| crystal | system | method | remark | log₁₀ of the first-order rate constant for reaction from the adsorbed state, in s⁻¹, at 300 °C | log₁₀ of the first-order rate constant for reaction from the adsorbed state, in s⁻¹, at 400 °C |
|---|---|---|---|---|---|
| α-cristobalite SiO2(101) with 4.9 single silanols per nm² | reaction O-SiMe3* + ZrCl4 → O-ZrCl3* + SiMe3Cl (inhibitor's displacement; following O-H* + SiMe3(NMe2) → O-SiMe3* + HNMe2; the grafted Si is bonded to one O of the surface), 1.63 nm² cell | transition-state theory on rev-vdW-DF2//r2SCAN+rVV10 | not checked against measurements; a higher saddle may lie on the way | -3.6 | -1.5 |